Gd₂MgMnO₆ in R-3 was studied in r2SCAN+U, where its density equals 7.37 g/cc and its signed distance to the hull of all other phases (positive above) equals 32 meV per atom.